First-principles data

| Crystal | Space group | Case | Theory | Result | experiment |
|---|---|---|---|---|---|
| NaGeSiN3 | Cm | - | LDA | formation energy from the elements -1.08 eV per atom | - |
| SrF2 | Pnma | (010) surface, 5.7 Å film | LDA | electron affinity χ 1.63 eV | - |
| ZrHfSiO6 | P2 | - | PBEsol | a-axis length 5.700 angstrom; b 6.386 angstrom; length of lattice vector c 5.733 angstrom; volumetric mass density 3.513 g/cc; average distance from each atom to its closest neighbor 1.767 angstrom; mean interatomic distance between hafnium and its 4 nearest neighbouring atoms 1.932 angstrom | - |
| lithium niobate (LiNbO₃) | C2/c | - | PBE0@PBE | theoretical minimum direct band gap 6.371 eV | LiNbO3 (R3c): smallest direct gap = 3.8 eV (single crystal, optical absorption) |